DFT results

In2NSr6 in #225
functional: r²SCAN
reflectance at 450 nm: 39 %
reflectance at 550 nm: 41 %
reflectance at 633 nm: 48 %
reflectance at 650 nm: 49 %

BaHIO in #62
functional: r²SCAN+rVV10
electron effective mass: 0.60 m₀

RhSc4Zn3 in #47
functional: r²SCAN
G: 47.1 GPa
E: 121 GPa
Poisson's ratio: 0.28
calculated density: 5.53 g/cm3
bulk modulus B: 93.6 GPa
universal anisotropy index A^U: 1.3

Mg2PdSn in #194
functional: r²SCAN
electronic density of states N(E_F) with SO coupling: 0.21 per eV per atom

Ca3La2Pd2 in #12
functional: r²SCAN
⟨V_Bader⟩(Ca): 19.0 Å^3
⟨V_Bader⟩(La): 39.3 Å^3
⟨V_Bader⟩(Pd): 42.2 Å^3

AlSc2Zr in #139
functional: r²SCAN
3d-projected electron count per Sc site in the occupied bands: 1.9
occupied Sc 3d band center relative to the Fermi level: -1.14 eV
4d-projected electron count per Zr site in the occupied bands: 3.2
occupied Zr 4d band center relative to the Fermi level: -1.30 eV
3p-projected electron count per Al site in the occupied bands: 2.6
occupied Al 3p band center relative to the Fermi level: -2.04 eV

Cl6Cs2NaRu in #164
functional: HSE06
largest unsigned sphere-projected magnetic moment among ruthenium sites: 0.78 μ_B

MgRhAl4 in Pmma
functional: r²SCAN
imaginary part of the dielectric constant due to interband transitions at 0.5 eV: 43
imaginary part of the dielectric constant due to interband transitions at 0.75 eV: 45
imaginary part of the dielectric constant due to interband transitions at 1 eV: 28
imaginary part of the dielectric constant due to interband transitions at 1.25 eV: 28
imaginary part of the dielectric constant due to interband transitions at 1.5 eV: 31
imaginary part of the dielectric constant due to interband transitions at 2 eV: 34